Simulation summary

| compound | symmetry | case | theory | remark | electron effective mass m* [m_e] |
|---|---|---|---|---|---|
| C₂₂H₂₄Te₄ | P-1, No. 2 | - | LDA | - | 4.17 |
| ordered Zr₀.₅Ti₀.₅PdSi | R3m, No. 160 | (11-20)-plane biaxial strain: +2.4% | r²SCAN | doubtful | 1.14 |